First-principles data

Formula  Symmetry  Case  Functional  Remark  Lowest plasmon excitation energy (polarization-averaged or polarized along the best-conducting direction) [eV]
BaCdSb2  #139  -  r2SCAN+rVV10, for the best-conducting or the mean polarisation  -  11.62
Na2Au  Cmcm  -  r2SCAN, for the best-conducting or the mean polarisation  -  1.31
K2SnBi  P4/mmm  -  r2SCAN+rVV10, for the best-conducting or the mean polarisation  -  3.84
PdGaAl  Pnma  -  r2SCAN, for the best-conducting or the mean polarisation  -  16.47
NiP2W  #194  -  r2SCAN, for the best-conducting or the mean polarisation  -  22.41
AgCdMg  #107  wavelength: 350, thickness: 10  PBEsol, for the best-conducting or the mean polarisation  -  8.31
As4BaCu4Ra  #123  -  r2SCAN, for the best-conducting or the mean polarisation  -  13.04
IOTi  #59  -  r2SCAN, for the best-conducting or the mean polarisation  -  2.01
Cd7PSr  #107  -  r2SCAN, for the best-conducting or the mean polarisation  -  9.15
LuNiGe2  Cmcm  -  r2SCAN, for the best-conducting or the mean polarisation  -  17.10
BaMg4Pt  #63  -  r2SCAN+rVV10, for the best-conducting or the mean polarisation  -  9.03
B2 zirconium cobalt  -  -  r2SCAN, for the best-conducting or the mean polarisation  -  14.15
Lu2Ni2Pb  #65  wavelength: 633, thickness: 10  r2SCAN+rVV10, for the best-conducting or the mean polarisation  -  14.38
Ba2NaO  #67  wavelength: 633, thickness: 10  r2SCAN+rVV10, for the best-conducting or the mean polarisation  -  3.09
antiperovskite CSnY3  -  -  r2SCAN, for the best-conducting or the mean polarisation  above a zero of ε1 at 0.63 eV that is too damped to count  10.20
MgAuGa  F-43m  -  r2SCAN, for the best-conducting or the mean polarisation  -  2.99